Calculated properties

HSE06 predicts that C on Si's site next to interstitial Na in alpha-quartz SiO2 [P3221] (in its lowest form at each charge) (remark: the pair may not be bound; the supercell may bias an open shell's anisotropy; it may have changed its form; not checked against measurements) has a thermodynamic transition level ε(+2/+1) relative to the valence band maximum under -2% biaxial strain in the (001) plane of 0.173 eV.
HSE06 predicts that the germanium-vacancy pair (Ge_Si–V_C) in 4H-SiC (ground-state structure at each charge state q) (remark: it may have changed its form; not checked against measurements) has a thermodynamic transition level ε(+2/+1) relative to the valence band maximum under -2% biaxial strain in the (001) plane of 1.444 eV.